Au1 K1 Se2 (P4/mbm, #127) was studied in DD-r2SCANH, where its computed smallest direct gap equals 2.019 eV.
Within GW (G₀W₀@HSE06), Ag2 Ge1 S2 Se2 Sr1 (P1, #1) ((010) plane strained biaxially by -1%) is found to have a computed smallest direct gap of 1.390 eV.
argon (Ar) (R-3m, #166) was studied in HSE06+D3, where its computed smallest direct gap equals 10.20 eV, its shear modulus (Hill average) equals 1.07 GPa, its Young's modulus (Hill average) equals 2.83 GPa, its energy relative to the fcc structure equals 0.48 meV/atom and its Poisson's ratio (Hill average) equals 0.318. Measurements on Ar (solid, Fm-3m) find a band gap of 14.17 eV (exciton absorption spectrum), a shear modulus of 1 GPa (76.8 K, Hill average of single-crystal elastic constants), a Young's modulus of 2.6 GPa (76.8 K, Hill average of single-crystal elastic constants) and a Poisson's ratio of 0.27 (60 K, sonic).
Mg1 O8 P2 Sn1 (C2/m, #12) was studied in HSE06, where its computed smallest direct gap equals 5.143 eV.
C20H10F8O4 (P-1) was studied in HSE06+D3(BJ), where its computed smallest direct gap equals 3.408 eV and its hole mass (harmonic mean over directions) equals 2.832 m_e.
Within RS-DDH, orthorhombic silver indium sulfide is found to have a computed smallest direct gap of 1.460 eV and a median energy of the optical transitions of 6.275 eV. In the lab, AgInS2 (Pna21) shows a band gap of 1.96 eV (orthorhombic, single crystal).
C12H4F4Cl2Se2 (P-1, #2) was studied in r2SCAN+D3(BJ), where its computed smallest direct gap equals 1.895 eV.
Within DD-r2SCANH, As1 H4 O8 P1 Tl2 (C2, #5) is found to have a computed smallest direct gap of 7.139 eV.
Hg3 S1 Te2 (P1, #1) was studied in OFR2, where its computed smallest direct gap equals 0.698 eV.
Within HSE06+D3(BJ), C8H8Br4 (P21/c, #14) (pressure: 0.5 GPa) is found to have a computed smallest direct gap of 4.556 eV and a hole mass (harmonic mean over directions) of 1.375 m_e.
Within DD-PBE0, C2 N4 Si1 (Pn-3m, #224) ((111) plane strained biaxially by +3.6%, remaining dimensions unchanged) (remark: doubtful: the step to a band edge, which was taken from another method's bands, may not hold here) is found to have a computed smallest direct gap of 7.255 eV.
MgCd5ZnTe7 (R3m) (+1% uniaxial strain along [11-20]) was studied in r²SCAN, where its computed smallest direct gap equals 1.228 eV.